Computed values

With GGA-PBEsol, we obtain for Ag1 Mo1 Rh1 W1 in Pmmm a formation energy of 0.29 eV/atom.

With r²SCAN, we obtain for Al2NP in R3m (-3% biaxial strain in the (0001) plane) a volume of 14.3 Å3/atom.

With r²SCAN, we obtain for Cd1 Mg1 O3 Zn1 in P3m1 (-0.75% uniaxial strain along [1-100]) an elastic strain energy of 0.219 meV per atom and a σ (uniaxial, tension positive) of -0.660 GPa.

With PET-OMat-S+D3(BJ) (machine-learned potential), we obtain for Cs1 Rb1 Te2 in Pmc2$_{1}$ (+2% biaxial strain in the (001) plane) a volume of 42.3 Å3/atom.

With HSE06, we obtain for Ca6 O1 S1 Si2 in C2/m a formation energy of -1.24 eV/atom.

Calculations on AgAuAl2 in P4mm with AM05 yield a N(E) within ~0.4 eV of E$_{F}$ of 0.269 states/eV per atom.

Calculations on Al1 Ga3 P2 Sb2 in P3m1 with r²SCAN yield a volume of 24.4 Å3/atom.

Calculations on Au2 In1 Pd1 Sb2 in P$\bar{4}$m2 with TPSS yield a calculated energy band gap of 0.00 eV.